First-principles data

At the r2SCAN level, a Zn atom (bonded to 4 O; 3.91 Å from the defect) at an O vacancy holding two H (charge +2; as one H on metal and a hydroxyl; the missing O was bonded to 4 Zn; nearest metals Zn at 1.7 Å, Zn at 2.0 Å, Zn at 2.2 Å, Zn at 2.6 Å and In at 3.1 Å) in amorphous In-Zn oxide (In:Zn = 1:5) (remark: not checked against measurements; a learned potential made the glass; includes a lasting rearrangement of the glass; without the cell's charged background, about 0.2 eV higher per unit of positive charge; with the core hole its sign may differ) shows an initial-state Zn 1s binding energy relative to the average for zinc in the defect-free film of -0.35 eV and an initial-state Zn 1s core-level shift (CLS) from the same atom's binding energy in the pristine structure of -0.04 eV.